Within r2SCAN on HSE06 geometries, Zn_Al-Ge_Al in w-aluminum nitride (charge +1, spin 1/2, about C1 symmetry, nucleus: Al with 4 N at 1.86 to 1.90 Å, 1.9 Å from the atom with the most spin) (remark: the isotropic part lacks core polarization) is found to have a ²⁷Al isotropic hyperfine coupling constant of -22.3 MHz and a b(²⁷Al) = (A∥ − A_iso)/2 of 0.86 MHz.